{"compound": "Hg11Ga4P4Cl16", "space_group": "C2/m", "system": "-2% uniaxial strain along [001]", "method": "LDA", "E_strained − E_unstrained [meV/atom]": 0.855, "axial stress under uniaxial loading (tensile positive) [GPa]": -0.452}
{"compound": "CdZn3S2Se2", "space_group": "R3m", "system": "(11-20) biaxial strain, ε_∥ = +2.4%, ε_⊥ = 0", "method": "r2SCAN", "E_strained − E_unstrained [meV/atom]": 12.07, "mean in-plane stress (negative in compression) [GPa]": 3.394}
{"compound": "Fe2Ru3Ni3", "space_group": "Pmmm", "system": "-2.4% [010] uniaxial strain", "method": "PET-OMat-S (machine-learned potential)", "E_strained − E_unstrained [meV/atom]": 3.502, "axial stress under uniaxial loading (tensile positive) [GPa]": -3.758}
{"compound": "W2CuAl5", "space_group": "P4/mmm", "system": "(110) in-plane biaxial strain of +0.8%", "method": "PET-MAD-S 1.6 (machine-learned potential)", "E_strained − E_unstrained [meV/atom]": 2.118, "mean in-plane stress (negative in compression) [GPa]": 2.954}
{"compound": "GaAlN2", "space_group": "P3m1", "system": "(0001) in-plane biaxial strain of +3%", "method": "PET-MAD-S 1.6 (machine-learned potential)", "E_strained − E_unstrained [meV/atom]": 26.07, "mean in-plane stress (negative in compression) [GPa]": 12.16}
{"compound": "Ba2SnTiO6", "space_group": "P4/mmm", "system": "(110) biaxial strain, ε_∥ = +3%, ε_⊥ = 0", "method": "PBEsol", "E_strained − E_unstrained [meV/atom]": 25.58, "mean in-plane stress (negative in compression) [GPa]": 9.739}
{"compound": "Al3As2Sb", "space_group": "P3m1", "system": "(11-20) in-plane biaxial strain of -4.5%", "method": "PBEsol", "E_strained − E_unstrained [meV/atom]": 42.82, "mean in-plane stress (negative in compression) [GPa]": -6.090}
{"compound": "Zn4ZrSb2As2", "space_group": "P4/mmm", "system": "(001) in-plane biaxial strain of +1.5%", "method": "PBEsol", "remark": "doubtful", "E_strained − E_unstrained [meV/atom]": 3.676}
{"compound": "Hg4ZnTe5", "space_group": "I-4m2", "system": "(110) biaxial strain, ε_∥ = +2.25%, ε_⊥ = 0", "method": "AM05", "E_strained − E_unstrained [meV/atom]": 9.160, "mean in-plane stress (negative in compression) [GPa]": 1.797}
{"compound": "Ti2ZrS3Se3", "space_group": "P3m1", "system": "+4.5% [1-100] uniaxial strain", "method": "rev-vdW-DF2", "E_strained − E_unstrained [meV/atom]": 12.46, "axial stress under uniaxial loading (tensile positive) [GPa]": 4.396}
{"compound": "Ge3Si", "space_group": "P-4m2", "system": "+2% [001] uniaxial strain", "method": "PBE", "E_strained − E_unstrained [meV/atom]": 2.633, "axial stress under uniaxial loading (tensile positive) [GPa]": 1.963}
{"compound": "MnCo7", "space_group": "P4/mmm", "system": "+3% biaxial strain in the (001) plane, other dimensions held", "method": "MEAM (force field)", "E_strained − E_unstrained [meV/atom]": 22.87, "mean in-plane stress (negative in compression) [GPa]": 10.25}
{"compound": "TiVFe2", "space_group": "P4/mmm", "system": "(001) in-plane biaxial strain of +2%", "method": "MACE-MPA-0 (machine-learned potential)", "E_strained − E_unstrained [meV/atom]": 7.860, "mean in-plane stress (negative in compression) [GPa]": 5.095}
{"compound": "Ga3Al2N5", "space_group": "I-4m2", "system": "+2% [100] uniaxial strain", "method": "PET-MAD-S 1.6 (machine-learned potential)", "E_strained − E_unstrained [meV/atom]": 3.918, "axial stress under uniaxial loading (tensile positive) [GPa]": 5.752}
{"compound": "Ta3Ge2Si4", "space_group": "C2", "system": "+2% uniaxial strain along [100], other dimensions held", "method": "PET-OMat-S (machine-learned potential)", "E_strained − E_unstrained [meV/atom]": 5.837, "axial stress under uniaxial loading (tensile positive) [GPa]": 5.853}
{"compound": "Al2PAs", "space_group": "P3m1", "system": "+1.5% uniaxial strain along [11-20], other dimensions held", "method": "GFN1-xTB (tight binding)", "E_strained − E_unstrained [meV/atom]": 1.769, "axial stress under uniaxial loading (tensile positive) [GPa]": 1.720}
{"compound": "PdSb2", "space_group": "C2/c", "system": "(001) biaxial strain, ε_∥ = -3.6%, ε_⊥ = 0", "method": "PBE", "E_strained − E_unstrained [meV/atom]": 34.78, "mean in-plane stress (negative in compression) [GPa]": -6.257}
{"compound": "Al2NP", "space_group": "R3m", "system": "+1% uniaxial strain along [1-100], other dimensions held", "method": "PBEsol", "E_strained − E_unstrained [meV/atom]": 0.634, "axial stress under uniaxial loading (tensile positive) [GPa]": 1.496}
{"compound": "CoO", "space_group": "R3m", "system": "(0001) in-plane biaxial strain of -3%", "method": "PBEsol", "remark": "doubtful", "E_strained − E_unstrained [meV/atom]": 12.67}
{"compound": "Ge3Si2", "space_group": "R3m", "system": "(0001) in-plane biaxial strain of -1.6%", "method": "Tersoff (force field)", "E_strained − E_unstrained [meV/atom]": 6.976, "mean in-plane stress (negative in compression) [GPa]": -3.313}
{"compound": "GeSi5N8", "space_group": "Pm", "system": "(100) in-plane biaxial strain of -1.2%", "method": "r2SCAN", "E_strained − E_unstrained [meV/atom]": 4.794, "mean in-plane stress (negative in compression) [GPa]": -6.050}
{"compound": "In2AlAs3", "space_group": "Pm", "system": "+2.4% [100] uniaxial strain", "method": "PBEsol", "E_strained − E_unstrained [meV/atom]": 3.760, "axial stress under uniaxial loading (tensile positive) [GPa]": 1.933}
{"compound": "NiIn2SnO6", "space_group": "P-6m2", "system": "(0001) in-plane biaxial strain of +3.6%", "method": "PET-OMat-S (machine-learned potential)", "E_strained − E_unstrained [meV/atom]": 24.62, "mean in-plane stress (negative in compression) [GPa]": 7.968}
{"compound": "layered α-LiAlO2", "system": "(0001) in-plane biaxial strain of -1.2%", "method": "PBEsol+D3", "E_strained − E_unstrained [meV/atom]": 3.672, "mean in-plane stress (negative in compression) [GPa]": -6.338}
{"compound": "In6AlBN2P6", "space_group": "Imm2", "system": "+2.25% uniaxial strain along [010], other dimensions held", "method": "PBE", "E_strained − E_unstrained [meV/atom]": 4.562, "axial stress under uniaxial loading (tensile positive) [GPa]": 3.065}
{"compound": "ScMnNi4In2", "space_group": "R-3m", "system": "(0001) in-plane biaxial strain of -1.5%", "method": "MACE-MPA-0 (machine-learned potential)", "E_strained − E_unstrained [meV/atom]": 5.279, "mean in-plane stress (negative in compression) [GPa]": -3.887}
{"compound": "GeSi3O8", "space_group": "P3", "system": "-0.5% biaxial strain in the (0001) plane", "method": "PET-OMAD-S (machine-learned potential)", "E_strained − E_unstrained [meV/atom]": 0.152, "mean in-plane stress (negative in compression) [GPa]": -0.302}
{"compound": "AlInN2", "space_group": "R-3m", "system": "ε = +2.25% along [0001], all other strain components zero", "method": "PET-OMat-S (machine-learned potential)", "E_strained − E_unstrained [meV/atom]": 7.204, "axial stress under uniaxial loading (tensile positive) [GPa]": 9.648}
{"compound": "Cd2AsCl", "space_group": "P3m1", "system": "(0001) in-plane biaxial strain of +1.2%", "method": "PBE", "E_strained − E_unstrained [meV/atom]": 1.890, "mean in-plane stress (negative in compression) [GPa]": 0.899}
{"compound": "Ge3Si5", "space_group": "Pmm2", "system": "+3% biaxial strain in the (001) plane, other dimensions held", "method": "Tersoff (force field)", "E_strained − E_unstrained [meV/atom]": 22.58, "mean in-plane stress (negative in compression) [GPa]": 5.402}
{"compound": "InSe", "system": "two-dimensional structure, in-plane ε_xx = ε_yy = +1.2%", "method": "vdW-DF-C09", "E_strained − E_unstrained [meV/atom]": 2.236, "mean in-plane 2D stress (positive = tensile) [N/m]": 0.822}
{"compound": "BeLa3PS4", "space_group": "P-43m", "system": "(111) biaxial strain, ε_∥ = +3.6%, ε_⊥ = 0", "method": "PBEsol", "E_strained − E_unstrained [meV/atom]": 30.32, "mean in-plane stress (negative in compression) [GPa]": 5.113}